| Formula | Symmetry | Method | Remark | ΔH$_{mix}$ relative to Al$_5$Sb$_3$Se$_3$ (Pmm2) and Ga$_5$Sb$_3$Se$_3$ (Pmm2) [meV atom⁻¹] |
|---|---|---|---|---|
| Al$_4$GaSb$_3$Se$_3$ | No. 25 | HSE12s | doubtful: it includes the strain energy of another functional's geometry | -21.93 |
| AlGa$_4$Sb$_3$Se$_3$ | No. 25 | MS2 | doubtful: it includes the strain energy of another functional's geometry | 27.46 |